Calculated properties

the gas-phase ion-pair formation e⁻ + Rh(CO)(N2) → Rh(CO)⁻ + N2⁺ + e⁻; CCSD(T)//ωB97X-D3(BJ) (remark: not checked against measurements; some of this molecule's thresholds have a large triples correction); thermochemical threshold E$_{th}$(0 K): 14.92 eV
Si(111), with one H on each top Si atom, after adsorbing 3.5 HF per nm², 1.15 nm² cell; r²SCAN+rVV10 (remark: a rebuilt layer, which a real surface needn't reach; from a provisional projection); initial mean ICOHP of intact Si–Si backbonds, surface Si later bonded to 1 added H: -5.54 eV; final-state average ICOHP of the unbroken back bonds to Si of surface Si atoms having 1 added H neighbors: -5.58 eV
Al(N(CH$_3$)$_2$)(Me-amd)* → Al(Me-amd)* + N(CH$_3$)$_2$* on the Al/Rh-terminated RhAl(110) surface, Me-amd: N,N'-dimethylacetamidinate; harmonic transition-state theory on optB88-vdW//rev-vdW-DF2 (remark: the same calculation in rev-vdW-DF2 missed its lab check on barriers); log10 of the forward rate constant in s⁻¹ at 200 °C: 3.6; log10 of the forward rate constant in s⁻¹ at 300 °C: 5.2; log10 of the forward rate constant in s⁻¹ at 400 °C: 6.4; lg(k$_{rev}$/s⁻¹) at 300 °C, site-normalised, unit coverages: 9.1
an O vacancy near the interface of amorphous Al2O3 on amorphous InGaZnO4, 3.2 Å into the amorphous Al2O3 from interface 1, at a site bonded to 4 Al; HSE (remark: one site in one model; one charge is only metastable; this method missed its lab check; includes rebonding); ε$_{vert}$(0→+1) − E$_{VBM}$(a-InGaZnO$_4$): 1.63 eV; relaxation energy after the vertical transition from charge 0 to +1: 1.81 eV; ΔQ = (Σ m$_i$ ΔR_i²)^½ between charge states +1 and 0: 5.3 amu^½ Å
2H-WS$_2$ (P63/mmc) with a substitutional N_S density of 7.7×10²⁰ cm⁻³ (2.08% of the S sublattice), bulk layered material, ordered neutral dopants, lattice constants fixed at pristine r2SCAN+rVV10 values, SOC neglected; LAK on r²SCAN+rVV10 geometries (remark: not checked against measurements); energy of the lowest VBM-derived level in the doped crystal relative to the undoped VBM: -0.731 eV; spectral weight w of the lowest-lying state split from the VB edge: 13 %; E$_v$(doped) − E$_v$(undoped) for the second-lowest sublevel of the split edge: 0.174 eV; spectral weight (SW) of the second lowest of the levels split from the top of the valence band: 83 %
P at the (221)[1$\bar{1}$0] Σ9 STGB of fcc Cu, Cu-site substitution, solute areal density 5.21 nm⁻²; r²SCAN + Landauer transport (remark: this method missed its lab check on pure metals' clean boundaries; may not be converged); solute-induced increase in specific grain boundary resistance: 0.301 fΩ m²; ASR (area-specific resistance): 0.550 fΩ m²; average electron reflection coefficient: 38.5 %; Landauer conductance divided by cross-sectional area: 0.6996 ×10¹⁵ S/m²
non-crystalline InGaZnO$_4$ formed by cooling at 3 kelvin per picosecond, O atom (bonded to 2 In and 1 Ga at 1.81 to 2.19 Å), pristine, quenched model 2; LAK on r²SCAN geometries (remark: such values missed their lab check; a learned potential made the glass); C_Q(¹⁷O): 3.93 MHz
TaSi2 (space group P6222), Mg on Ta's site at the stacking fault on (0001), with a shift of 1/6[2-1-10]; RPBE on r²SCAN geometries (remark: not checked against measurements); E$_{seg}$ at the site nearest the fault plane, negative for binding: 0.230 eV; minimum segregation energy among sites near the fault, negative if attractive: 0.075 eV
Re⁺ + Cl dissociation channel of isolated ReCl⁺; ωB97M-V//ωB97X-D3(BJ) (remark: not checked against measurements; unsure, as CCSD(T) disagrees; includes a large, rough spin-orbit shift); dissociation energy at 0 K: 3.21 eV
amorphous Ga$_2$O$_3$ (a-Ga$_2$O$_3$), O atom (neighbours Ga at 1.87 Å (which has 5 O), Ga at 1.89 Å (5 O), Ga at 1.89 Å (4 O); 2.71 Å from the defect) at an O vacancy (charge +2; the missing O was bonded to 3 Ga; nearest metals Ga at 1.9 Å, Ga at 2.1 Å, Ga at 2.3 Å, Ga at 3.0 Å and Ga at 3.1 Å); LAK on r²SCAN geometries (remark: such values missed their lab check; a learned potential made the glass; includes a lasting rearrangement of the glass); C_Q(¹⁷O): 5.14 MHz; asymmetry parameter of the nuclear quadrupole interaction: 0.59
a-SiO$_2$ (4.1 OH/nm²), reaction O-H* + Ge2H6 → O-GeH2(GeH3)* + H2, at a gas pressure of 10 Pa, in a 1.45 nm² simulation cell; transition-state theory on HSE06-D3(BJ)//r²SCAN+rVV10 (remark: r2SCAN+rVV10 missed its lab check on sticking probabilities; one patch of a glass that a learned potential made; the slab has a lower form); log10(net TOF / s⁻¹) at 150 °C, without competing reactions: -14.5; log10(net TOF / s⁻¹) at 250 °C, without competing reactions: -11.8; log10(net TOF / s⁻¹) at 350 °C, without competing reactions: -9.9; log10(net TOF / s⁻¹) at 450 °C, without competing reactions: -8.5
AlMe3 adsorbed on fluorinated bixbyite In2O3(111), with 10.1 F per nm², molecularly adsorbed at 0.56 per nm²; r²SCAN+rVV10 (remark: not checked against measurements; partly dissociated, with a bond stretched by over 18%; one of several forms of this termination; at best metastable, as a reacted form is lower in r2SCAN+rVV10); adsorption energy referenced to half a gas-phase Al2Me6 dimer: -1.63 eV